Calculations on BiInRb2Br4Cl2 (No. 1) with GGA-PBEsol yield a heat of formation of -1.32 eV atom⁻¹.

Calculations on Ga2CoIr2FeHf2 (No. 115) with SevenNet-0 (machine-learned potential) yield a heat of formation of -0.64 eV atom⁻¹.

Calculations on PdMoSe4 (No. 14) with revTPSS (remark: doubtful: it includes the strain energy of another functional's geometry) yield a heat of formation of -0.24 eV atom⁻¹.

With TM, we obtain for Al4In4PNAs6 (No. 121) (remark: doubtful: it includes the strain energy of another functional's geometry) a heat of formation of -0.22 eV atom⁻¹.